Calculated properties

## polar Pca2₁ phase of ZrO$_{2}$ with 6.25 cat.% Sn, (001) film with ε$_{xx}$ = ε$_{yy}$ = 0% in the film plane, one Zr$_{30}$Sn$_{2}$O$_{64}$ SQS supercell, all polar units switched together via the tetragonal phase
HSE06 on r²SCAN+rVV10 geometries results
calculated band gap (at the transition state): 5.56 eV

## the gas-phase dissociative electron attachment e⁻ + MnI(CO)3 → Mn(CO)3⁻ + I
CCSD(T)//ωB97X-D3(BJ) results
remark: not checked against measurements; some of this molecule's thresholds have a large triples correction; a ground state's spin is unsure
thermochemical threshold energy at 0 K: 1.97 eV

## cubic Sc2O3 (Ia-3), Pt on Sc's site, on the 24d site with 6 O neighbours at a mean 2.12 Å
r²SCAN with HSE06 band edges results
remark: spin-orbit coupling matters here, and is left out; less sure for a partly filled d or f shell; a charge may not be stable; the host's gap may be too narrow
transition level above valence band (+1/0): 2.70 eV
transition level below conduction band (+1/0): 2.99 eV
transition level above valence band (0/-1): 2.93 eV
transition level below conduction band (0/-1): 2.76 eV

## the aqueous cleavage of the Si-P bond of Si(OH)3-PH2 (a cluster model of phosphorus-doped silicon) by OH⁻, 3 further explicit waters, etchant at 1 mol/L, associative path
PBE0-D3(BJ)/SMD//B3LYP-D4 results
remark: this method missed its lab check; in ωB97M-V/SMD it lies below a neighboring minimum, so is no barrier from that side
Gibbs energy of the second transition state relative to the separated reactants (Si-P breaks, 25 °C): 12.0 kJ/mol